First-principles data

InMe3 adsorbed on bare tetragonal SrTiO3(001), TiO2-ended (coverage 0.83 per nm², reacted: split into InCH3 (on O) and 2 × CH3 (on Ti), 2 In-C bonds opened) was studied in r2SCAN+rVV10 (remark: the real surface's reconstruction is left out), where its nonlocal dispersion term of the adsorption energy equals -0.49 eV.